Calculated properties

[DFT (r2SCAN)] Tb2B2C3 (Cmmm, no. 65) (remark: elastically unstable): elastic constant (C44) = 1.3 GPa, elastic constant (C55) = 151 GPa, elastic constant (C66) = -17.5 GPa
[r2SCAN+rVV10] YPS4 (P-1, no. 2): elastic constant (C24) = -0.9 GPa, elastic constant (C25) = 0.1 GPa, elastic constant (C26) = -3.5 GPa, elastic constant (C34) = 2.0 GPa, elastic constant (C35) = 0.1 GPa, elastic constant (C36) = 0.2 GPa
[DFT (r2SCAN)] Sc5CoZn4 (P4/mmm): elastic constant (C11) = 135 GPa, elastic constant (C12) = 55.6 GPa, elastic constant (C13) = 64.7 GPa, elastic constant (C33) = 123 GPa, elastic constant (C44) = 72.7 GPa, elastic constant (C66) = 70.1 GPa
[DFT (r2SCAN)] Ca2RhAl3 (P6_3/mmc, no. 194): elastic constant (C11) = 132 GPa, elastic constant (C12) = 38.1 GPa, elastic constant (C13) = 46.6 GPa, elastic constant (C33) = 173 GPa, elastic constant (C44) = 56.7 GPa
[DFT (r2SCAN)] BaZn2O3 (Immm, no. 71): elastic constant (C11) = 183 GPa, elastic constant (C12) = 115 GPa, elastic constant (C13) = 75.8 GPa, elastic constant (C22) = 179 GPa, elastic constant (C23) = 87.7 GPa, elastic constant (C33) = 234 GPa
[r2SCAN+U] Zn9Mn3(PO4)8 (P-1, no. 2): elastic constant (C44) = 22.1 GPa, elastic constant (C55) = 28.2 GPa, elastic constant (C66) = 26.9 GPa, elastic constant (C14) = -9.8 GPa, elastic constant (C15) = 2.4 GPa, elastic constant (C16) = 4.8 GPa
[r2SCAN+rVV10] BaZrSe3 (Pnma): elastic constant (C11) = 61.2 GPa, elastic constant (C12) = 34.4 GPa, elastic constant (C13) = 41.3 GPa, elastic constant (C22) = 102 GPa, elastic constant (C23) = 28.9 GPa, elastic constant (C33) = 86.5 GPa
[r2SCAN+rVV10] C30H28B2N2O4 (P-1, no. 2): elastic constant (C24) = 0.5 GPa, elastic constant (C25) = -2.5 GPa, elastic constant (C26) = -0.8 GPa, elastic constant (C34) = 2.3 GPa, elastic constant (C35) = 0.1 GPa, elastic constant (C36) = -0.1 GPa
[DFT (r2SCAN)] Ag2Al (Cm, no. 8): elastic constant (C46) = -2.9 GPa
[DFT (r2SCAN)] Hf2Zn2Ga (Cmmm, no. 65): elastic constant (C44) = 60.9 GPa, elastic constant (C55) = 91.0 GPa, elastic constant (C66) = 90.1 GPa
[r2SCAN+rVV10] La4GeBiSe2 (P2/m): elastic constant (C46) = 19.8 GPa
[DFT (r2SCAN)] Ba2NiCuN (P4/mmm, no. 123): elastic constant (C11) = 98.1 GPa, elastic constant (C12) = 27.3 GPa, elastic constant (C13) = 23.3 GPa, elastic constant (C33) = 197 GPa, elastic constant (C44) = 18.2 GPa, elastic constant (C66) = 19.0 GPa
[r2SCAN+rVV10] Pd2IrSe6 (C2/m, no. 12): elastic constant (C44) = 50.6 GPa, elastic constant (C55) = 38.1 GPa, elastic constant (C66) = 20.6 GPa, elastic constant (C15) = 19.8 GPa, elastic constant (C25) = 7.2 GPa, elastic constant (C35) = 25.2 GPa
[DFT (r2SCAN)] NdMg2Ag (Fm-3m, no. 225): elastic constant (C11) = 73.6 GPa, elastic constant (C12) = 37.7 GPa, elastic constant (C44) = 22.3 GPa
[DFT (r2SCAN)] NiGaS2 (P-4m2): elastic constant (C11) = 153 GPa, elastic constant (C12) = 37.6 GPa, elastic constant (C13) = 72.2 GPa, elastic constant (C33) = 137 GPa, elastic constant (C44) = 47.7 GPa, elastic constant (C66) = 20.1 GPa
[DFT (r2SCAN)] FeAl2Se3S (P1): elastic constant (C24) = 2.5 GPa, elastic constant (C25) = 0.0 GPa, elastic constant (C26) = 1.8 GPa, elastic constant (C34) = 2.4 GPa, elastic constant (C35) = -2.7 GPa, elastic constant (C36) = 1.3 GPa
[r2SCAN+rVV10] Ag2TeSeS2 (Cc, no. 9): elastic constant (C46) = -2.4 GPa
[DFT (r2SCAN)] TiMo5Ga2 (P-4m2, no. 115): elastic constant (C11) = 415 GPa, elastic constant (C12) = 124 GPa, elastic constant (C13) = 129 GPa, elastic constant (C33) = 402 GPa, elastic constant (C44) = 92.9 GPa, elastic constant (C66) = 92.3 GPa
[DFT (r2SCAN)] ErRuSi (Pnma, no. 62): elastic constant (C44) = 71.1 GPa, elastic constant (C55) = 50.7 GPa, elastic constant (C66) = 86.2 GPa
[r2SCAN+rVV10] black As: elastic constant (C11) = 130 GPa, elastic constant (C12) = 11.5 GPa, elastic constant (C13) = 41.0 GPa, elastic constant (C22) = 52.7 GPa, elastic constant (C23) = 3.9 GPa, elastic constant (C33) = 45.6 GPa
[r2SCAN+U] NiNb2Te2O10 (P-1, no. 2): elastic constant (C11) = 147 GPa, elastic constant (C12) = 30.2 GPa, elastic constant (C13) = 31.4 GPa, elastic constant (C22) = 148 GPa, elastic constant (C23) = 16.3 GPa, elastic constant (C33) = 178 GPa
[DFT (r2SCAN)] ZrMnSi (Pnma): elastic constant (C11) = 255 GPa, elastic constant (C12) = 92.9 GPa, elastic constant (C13) = 46.9 GPa, elastic constant (C22) = 225 GPa, elastic constant (C23) = 75.8 GPa, elastic constant (C33) = 238 GPa
[DFT (r2SCAN)] CaY4Se5 (I4/m): elastic constant (C16) = 28.2 GPa
[r2SCAN+rVV10] Tl3Y2SbS6 (C2/m, no. 12): elastic constant (C46) = 13.5 GPa